First-principles data

Q: What does r²SCAN+U give for Li₂FeTiO₄ (Cc)?
A: The largest spin moment within a sphere is 3.41 μB and the best other order less best altermagnet is -48 meV per magnetic atom.

Task: estimate the r²SCAN+U+rVV10 result for CuFeIBr3 (P1).
Answer: largest spin moment within a sphere 3.80 μB

Task: estimate the DFT-r2SCAN result for Ca₂MnNi₄As₃ (P-4m2).
Answer: largest spin moment within a sphere 3.71 μB

Task: estimate the DFT-r2SCAN result for Fe3VSe4 (P-4).
Answer: largest spin moment within a sphere 2.99 μB

Q: What does r²SCAN+U give for MgFe₄(PO₄)₄ (P-1)?
A: The largest spin moment within a sphere is 3.85 μB.

Q: What does DFT-r2SCAN give for Nb₂Mo₈Mn (C2/m)?
A: The largest spin moment within a sphere is 3.18 μB.

Q: What does DFT-r2SCAN give for UNi2Sn (Fm-3m)?
A: The largest spin moment within a sphere is 1.92 μB.

Task: estimate the DFT-r2SCAN result for TlMnTiS3 (Cmcm).
Answer: largest spin moment within a sphere 3.79 μB

Task: estimate the r²SCAN+U+rVV10 result for KCu₂HfBr₈ (P-1).
Answer: largest spin moment within a sphere 0.26 μB

Task: estimate the r²SCAN+U result for Mg₆ZnFeO₈ (Cmmm).
Answer: largest spin moment within a sphere 3.42 μB

Q: What does DFT-r2SCAN give for Ti2FeIr2AuAl2 (P-4m2)?
A: The largest spin moment within a sphere is 2.06 μB.

Q: What does DFT-r2SCAN give for V₂Ni₃Si (R-3m)?
A: The largest spin moment within a sphere is 1.59 μB.

Q: What does DFT-r2SCAN give for VRh₄Zn₂Sn (P4/mmm)?
A: The largest spin moment within a sphere is 1.30 μB.

Q: What does r²SCAN+rVV10 give for BaYMnSe₄ (P-1)?
A: The largest spin moment within a sphere is 3.89 μB.

Task: estimate the DFT-r2SCAN result for LaInIrO6 (P-31c).
Answer: largest spin moment within a sphere 1.13 μB

Task: estimate the r²SCAN+U result for CrTiF₆ (I4/mmm).
Answer: largest spin moment within a sphere 3.11 μB